Calculated properties

Experimentally, KH2PO4 (I-42d) has a band gap of 7.0 eV (298 K). Calculations on KH2PO4 in Fdd2 with HSE06 hybrid DFT yield a calculated band gap of 7.56 eV. With r2SCAN meta-GGA, we obtain for ScTaBe2B2 (scandium tantalum beryllium boride) in P-3m1 a calculated band gap of 0.00 eV. Calculations on CsSc2InSe4 in R-3m with r²SCAN+rVV10 yield a calculated band gap of 0.76 eV. In experiments on Zn2In2S5 (R3m), the band gap is 2.7 eV (IIIa, 300 K, direct, E perpendicular to c, absorption). With HSE06 hybrid DFT, we obtain for Zn2In2S5 (zinc indium sulfide) in R3m a calculated band gap of 0.86 eV. Calculations on RbCa2H5 (rubidium calcium hydride) in I4/mcm with r2SCAN meta-GGA yield a calculated band gap of 3.40 eV. With HSE06 hybrid DFT, we obtain for Y3AgSiS7 in P63 a calculated band gap of 2.79 eV. Calculations on Ag7F5 in P-1 with HSE06 hybrid DFT yield a calculated band gap of 0.00 eV. With HSE06 hybrid DFT, we obtain for NiTc2O8 (nickel technetium oxide) in P-3 a calculated band gap of 4.07 eV. With HSE06 hybrid DFT, we obtain for RbAsF6 in R-3m a calculated band gap of 8.08 eV. Calculations on Ba4Hg5O8I2 in P-1 with HSE06 hybrid DFT yield a calculated band gap of 2.82 eV. With HSE06 hybrid DFT, we obtain for K3SbS4 in I-43m a calculated band gap of 3.36 eV. With HSE06 hybrid DFT, we obtain for ZnWO4 in P2/c a calculated band gap of 4.41 eV. Calculations on AgRuO3 in R-3c with r²SCAN+rVV10 yield a calculated band gap of 0.54 eV. With HSE06 hybrid DFT, we obtain for K3Ag3Bi2 intermetallic in R-3m a calculated band gap of 1.52 eV. With DD-r²SCANH, we obtain for CaO2 (calcium oxide) in Pna2_1 a calculated band gap of 7.66 eV. Calculations on Pd2AgAs (palladium silver arsenide) in P4/mmm with r2SCAN meta-GGA yield a calculated band gap of 0.00 eV.